DFT results

Ga2Te3 [No. 109], at the lattice parameters of Al2Te3 / DFT (PBEsol) / average nearest-neighbour interatomic distance 2.599 Å / ⟨d⟩ from the Ga site to its 4 NNs 2.639 Å
rhombohedral GaLaO3 [No. 167], sheared by +5.4% between the [0001] and [1-100] axes / HSE06 hybrid DFT / average nearest-neighbour interatomic distance 2.052 Å / shortest O nearest-neighbour distance 1.947 Å / maximum first-shell O–neighbour separation r_max 2.015 Å
HfMnRhIr [P-42m], on the lattice of HfMnRhFe / DFT (PBEsol) / average nearest-neighbour interatomic distance 2.613 Å / ⟨d⟩ from the Ir site to its 14 NNs 2.809 Å
S2Se4V3 [No. 156], at the lattice parameters of Mo3S2Se4 / r²SCAN+D3(BJ) / average nearest-neighbour interatomic distance 2.441 Å / ⟨d⟩ from the V site to its 6 NNs 2.441 Å
SeSn3Te2 [No. 71], at the lattice parameters of Ge3SeTe2 / r2SCAN meta-GGA / average nearest-neighbour interatomic distance 2.884 Å / ⟨d⟩ from the Sn site to its 6 NNs 2.931 Å
O2Te [No. 46], sheared by +4.5% between the [001] and [100] axes / r2SCAN meta-GGA / average nearest-neighbour interatomic distance 1.882 Å / shortest O nearest-neighbour distance 1.858 Å / maximum first-shell O–neighbour separation r_max 2.153 Å
Hf2S10Sn3 [No. 12], at the lattice parameters of Hf2Sn3Se10 / r²SCAN+D3(BJ) / average nearest-neighbour interatomic distance 2.587 Å / ⟨d⟩ from the S site to its 3 NNs 2.602 Å
B4NbZr2 [No. 71], at the lattice parameters of Ti2NbB4 / r2SCAN meta-GGA / average nearest-neighbour interatomic distance 2.010 Å / ⟨d⟩ from the Zr site to its 7 NNs 2.415 Å
Pb3Hg2S4Te [Imm2], on the lattice of Cd3Hg2S4Te / HSE06 hybrid DFT / average nearest-neighbour interatomic distance 2.549 Å / ⟨d⟩ from the Pb site to its 4 NNs 2.706 Å
InS2Sb3Se2Te2 [No. 8], at the lattice parameters of BiSb3S2Se2Te2 / r²SCAN+D3(BJ) / average nearest-neighbour interatomic distance 2.722 Å / ⟨d⟩ from the In site to its 6 NNs 2.790 Å
Ga2Se2Te [No. 160], at the lattice parameters of Sb2Se2Te / r²SCAN+rVV10 / average nearest-neighbour interatomic distance 2.722 Å / ⟨d⟩ from the Ga site to its 6 NNs 2.810 Å
Si [Ia-3], +3.6% uniaxial strain along [001], other dimensions held / r2SCAN meta-GGA / average nearest-neighbour interatomic distance 2.329 Å / shortest Si nearest-neighbour distance 2.329 Å / maximum first-shell Si–neighbour separation r_max 2.446 Å
RhTiV [No. 13], under biaxial strain of +3% in the (001) plane, other dimensions fixed / r2SCAN meta-GGA / average nearest-neighbour interatomic distance 2.570 Å / shortest V nearest-neighbour distance 2.529 Å / maximum first-shell V–neighbour separation r_max 3.413 Å
L21 InNi2U, under biaxial strain of +3.6% in the (001) plane, other dimensions fixed / r2SCAN meta-GGA / average nearest-neighbour interatomic distance 2.848 Å / shortest Ni nearest-neighbour distance 2.848 Å / maximum first-shell Ni–neighbour separation r_max 2.848 Å
Mo3PtS7Te [Pm], +2.4% uniaxial strain along [100], other dimensions held / r²SCAN+D3(BJ) / average nearest-neighbour interatomic distance 2.411 Å / shortest Te nearest-neighbour distance 2.719 Å / maximum first-shell Te–neighbour separation r_max 2.736 Å
CuNi2Sn2 [No. 156], at the lattice parameters of Ni2AuSn2 / r2SCAN meta-GGA / average nearest-neighbour interatomic distance 2.584 Å / ⟨d⟩ from the Cu site to its 11 NNs 2.814 Å